Calculated properties

1. noncrystalline SiO2 surface with 4.1 OH per 100 Å², etch step (*O)2SiF2 + ClF3(g) → (*O)SiF3 + *OClF2 (ClF3 breaking the Si-O back bond; once the site has reacted with 1 HF), Si center, neighbors before reaction F (1.57 Å), F (1.58 Å), O (1.60 Å) and O (1.61 Å), scission of the 1.61 Å bond, 1.45 nm² cell: RPBE//r²SCAN+rVV10 (remark: not checked against measurements; one patch of a glass that a learned potential made; one site of one small amorphous model; the surface is metastable, as it has a lower form) pre-reaction adsorption energy (negative = favorable) 0.27 eV, reaction energy ΔE_r (product relative to isolated reactants) -0.18 eV, reaction energy ΔE at the best site identified (product minus isolated reactants) -0.19 eV